DFT results

Compound; Theory; Remark; Adsorption energy from the free atom (negative if bound) [eV]
a single Ir adatom on monolayer h-BN under 3% of biaxial tension; HSE06+D3(BJ)//r2SCAN+rVV10; "the same calculation in r2SCAN+rVV10 missed its lab check on metal adatoms; functionals disagree on its spin"; -0.946
one Ge adatom on a bare (010)-oriented NiSi surface (Pnma cell with its shortest axis along b); RPBE; "not checked against measurements; probably depends on the cell's size; the thin slab distorts; the surface is metastable, as it has a lower form"; -4.070